Calculated properties

hybrid DFT (HSE06) gives interstitial C in monoclinic HfO2 (P21/c) (charge +1, spin 1/2, about C1 symmetry, nucleus: Hf with 7 O at 2.04 to 2.32 Å, 3.35 Å from the atom with the most spin) (remark: the isotropic part lacks core polarization) an isotropic ¹⁷⁷Hf hyperfine coupling a of 15.1 MHz and an axial ¹⁷⁷Hf hyperfine coupling b (A∥ = a + 2b) of 1.16 MHz.